DFT results

TiNbMo14 (Cmmm) (+1.5% uniaxial strain along [001]) was studied in r²SCAN, where its cell volume per atom equals 16 Å³ per atom.
rhombohedral Sn5SiN8 (R-3m) was studied in GLLB-SC, where its hole eff. mass (directional harmonic avg.) equals 0.989 m0.
orthorhombic titanium lead oxide Ti3PbO (Cmcm) was studied in GGA-PBEsol, where its enthalpy of formation equals -1.2 eV per atom.
Within r2SCAN+D3(BJ), 4Ha-tantalum diselenide is found to have a density of electronic states g(E) within roughly 0.4 eV on either side of the Fermi level of 0.635 states/eV per atom.
Within GGA-PBEsol, tetragonal intermetallic AuNi2In2 (I4mm) is found to have an enthalpy of formation of 0.0 eV per atom.
Within MACE-MPA-0 (machine-learned potential), cubic strontium calcium oxide Sr3CaO4 (Pm-3m) is found to have a G_VRH of 60.57 GPa, an E_Hill of 147.8 GPa, a C11 of 174.8 GPa, a C12 of 44.79 GPa, a C44 of 57.77 GPa and a ν_VRH of 0.220.
tetragonal intermetallic FeNi5 (P4/mmm) (biaxial ε∥ = +2%, (001) plane) was studied in r²SCAN, where its density of electronic states g(E) within roughly 0.2 eV on either side of the Fermi level equals 0.985 states/eV per atom, its spin polarization around the Fermi energy equals -69.43 % and its maximum atom-resolved spin moment equals 2.906 μ_B.
hexagonal intermetallic Mg3La3NiPd2 (P-62m) was studied in r²SCAN, where its a-axis lattice constant equals 7.691 Å, its lattice parameter c equals 4.132 Å, its density ρ equals 5.971 g cm⁻³, its ⟨dNN⟩ equals 2.920 Å, its minimum first-shell distance around La equals 3.108 Å and its longest La–neighbour distance in the first coordination sphere equals 3.448 Å.